Ba2CuO2I (10-1) surface (space group P2_1/m, monoclinic) | r²SCAN+rVV10 | surface energy: 0.5 J/m²
Sc5Cd4 (space group P63/mcm) | r2SCAN meta-GGA | surface energy of the lowest termination of the easiest face: 1.08 J/m²
lithium scandium oxide (Li5ScO4) (space group P2/m, monoclinic) | r2SCAN meta-GGA | volume: 9 Å³ per atom
FeSn2 (iron distannide) (space group I4/mcm, tetragonal) | r²SCAN, harmonic | lowest optical phonon at Γ (negative if imaginary) by r2SCAN: 103 cm⁻¹ | highest phonon at Γ without the LO shift by r2SCAN: 198 cm⁻¹ | lowest phonon among the waves that double the cell (negative if imaginary) by r2SCAN: 70 cm⁻¹ | most imaginary phonon (negative, or 0 if there is none) by r2SCAN: 0 cm⁻¹ | top of the phonon spectrum by r2SCAN: 204 cm⁻¹ | mean phonon frequency by r2SCAN: 133 cm⁻¹
copper mercury indium selenide (CuHg2InSe4) (space group Cm, monoclinic) | r²SCAN+rVV10 | shear modulus: 16 GPa | Young's modulus: 44 GPa
zirconium zinc nitride (Zr2ZnN) (space group Cmcm, orthorhombic) | DFT (PBEsol) | shear modulus: 87 GPa | Young's modulus: 218 GPa
2H-silver gallate | r²SCAN+U+rVV10 | formation energy: -1.5 eV per atom
Rb16Li8Al8H47F (space group P1, triclinic) | r²SCANh | volume: 15 Å³ per atom
NaCaFeReO6 (space group P2_1, monoclinic) | r2SCAN meta-GGA | density: 5.97 g/cm³ | energy above competing phases: 3 meV/atom | cohesive energy: 5.40 eV/atom | states at Fermi level: 0.20 per eV per atom
barium dysprosium bismuth oxide (Ba2DyBiO6) (space group Fm-3m, cubic) | r2SCAN meta-GGA | density: 7.73 g/cm³ | energy above competing phases: 7 meV/atom
CrB-type niobium monoboride (010) surface | RPA, on RPBE's structures | adsorption energy of CO in the RPA: -3.11 eV
scandium iridium phosphide (Sc5Ir19P12) (space group P-62m, hexagonal) | r2SCAN meta-GGA | volume: 15 Å³ per atom
neodymium iridium oxide (Nd5Ir2O12) (space group C2/m, monoclinic) | r2SCAN meta-GGA | elongation of the equilibrium shape: 1.13 | flatness of the equilibrium shape: 1.23 | share of the equilibrium shape on its main form of face: 46 % | mean surface energy of the equilibrium shape: 1.12 J/m² | formation energy of a 5 nm particle: -2.621 eV per atom | sphericity of the equilibrium shape: 0.88
Ca2GaPN4 (space group Pmn2_1, orthorhombic) | r2SCAN meta-GGA | binding energy of a hydrogen-like donor: 45.1 meV | orbital radius of a hydrogen-like donor: 13.8 Å | static permittivity that screens a point charge: 11.5
lanthanum yttrium platinum phosphide (LaY15Pt16P16) (space group Fmm2, orthorhombic) | r2SCAN meta-GGA | shear modulus: 53 GPa | Young's modulus: 140 GPa
barium yttrium oxide (Ba3Y2O6) (space group I4/mmm, tetragonal) | a search for surface states (r²SCAN) (remark: may differ on a face or cut of like energy) | theoretical reach of empty surface states into the gap: 0.00 eV | theoretical reach of filled surface states into the gap: 0.01 eV | theoretical part of the gap that surface states fill: 0.01 eV
magnesium titanium nitride (MgTiN2) (space group R-3m, rhombohedral) | r²SCANh | volume: 10 Å³ per atom
Zr3Ga2 (space group P4/mbm), (301) surface | r2SCAN meta-GGA | work function: 4.0 eV
magnesium manganese oxide (Mg4MnO5) (space group Immm, orthorhombic) | HSE06 hybrid DFT | largest atomic moment: 4.17 μB | magnetisation: 0.00 T | lead of parallel spins over the best other order: -57 meV per magnetic atom
V3GaC (space group Cmcm), (130) surface | r²SCAN+rVV10 | work function: 4.8 eV
wurtzite magnesium telluride, He interstitial | r²SCAN+rVV10 | binding energy of one added He atom: -0.25 eV | volume that one added He atom takes up: 4.4 Å³ | change of the cell's net moment with one He atom added: 0.00 μB
γ-calcium orthosilicate (space group Pnma, orthorhombic) | r2SCAN meta-GGA | static dielectric constant: 8
HfCl (space group R-3m) | r²SCAN+rVV10 | volume: 22 Å³ per atom
magnesium zinc sulfide (MgZn2S3) (space group Cc, monoclinic) | HSE06 hybrid DFT | theoretical band gap: 3.7 eV